Computed values

| Crystal | Symmetry | Case | Functional | Remark | Substitutional energy [eV] |
|---|---|---|---|---|---|
| platinum monosulfide (PtS) | #131 | beryllium-for-platinum substitution (BePt), 1 out of 16 | HSE06 | doubtful: it includes the strain energy of another functional's geometry | 0.23 |
| L12-ordered Au3Cu | - | bismuth-for-gold substitution (BiAu), 1 out of 24 | SG4 | - | 0.79 |
| CsHg2InSe4 | #23 | sulfur-for-selenium substitution (SSe), 1 out of 16 | r²SCAN | - | -0.02 |
| Mo3S5Se | #156 | bismuth-for-molybdenum substitution (BiMo) (site 2 of 3), 1 out of 12 | LDA | doubtful: it includes the strain energy of another functional's geometry | 6.89 |